Simulation summary

ZrMnSn in P63/mmc, No. 194 by DFT (r2SCAN) -> interband ε2 averaged over 800–2500 nm 27